ZnIn<sub>11</sub>As<sub>10</sub>Sb<sub>2</sub> (No. 42) | BEEF-vdW (remark: doubtful) | largest spin moment on one atom 0.036 μB
IrMoO5 (Amm2) | DFT-r2SCAN (remark: doubtful: the average over energy may be far from the value at the Fermi level itself, and can even change the other way) | density of states within about 0.4 eV of the Fermi level 0.298 states/eV per atom
MgMo<sub>4</sub>Ir<sub>5</sub> (No. 123) | r2SCAN+rVV10 | volume 14.7 Å³ per atom
W<sub>2</sub>SnS<sub>5</sub>Te (No. 8), two-dimensional crystal, 1 monolayer | r2SCAN+rVV10 | cleavage energy 0.34 J/m²
MgZnMo2N4 (P-3m1), neutral Mo vacancy, 32-atom cell, from the pure elements | DFT-HSE06 (remark: doubtful: it includes the strain energy of another functional's geometry) | defect formation energy 7.57 eV
Ca<sub>3</sub>AlO (No. 221), Zn<sub>Ca</sub> defect, 1 of 24 replaced | DFT (LDA) (remark: doubtful: it includes the strain energy of another functional's geometry) | substitution energy 2.12 eV
Sr<sub>4</sub>SbAsBr<sub>2</sub> (No. 119) | SevenNet-0 (machine-learned potential) | energy of formation -1.55 eV per atom
Ca<sub>3</sub>FeN<sub>3</sub>(001) surface (No. 63), 12.4 Å thick film | DFT-HSE06 (remark: doubtful: it includes the strain energy of another functional's geometry) | surface energy 0.98 J/m²
MgPt<sub>5</sub>Ag<sub>2</sub>(100) surface (No. 139), 3.9 Å thick film | DFT-PBEsol | work function 4.99 eV
In<sub>2</sub>Ga<sub>4</sub>AlSb<sub>7</sub> (No. 44), Te<sub>Sb</sub> defect (next to 1 Ga and 3 In), 1 of 14 replaced | DFT-PBEsol (remark: doubtful: it includes the strain energy of another functional's geometry) | substitution energy -0.03 eV
Ti3RhZn2 (P4mm), (110) surface, 6.6 Å film | r2SCAN+D3(BJ) | density of states within about 0.2 eV of the Fermi level 1.071 states/eV per atom
Cd6S5Se (C222), neutral Se-on-S antisite (site 2 of 3), 24-atom cell, from the pure elements | DFT-r2SCAN | defect formation energy 0.15 eV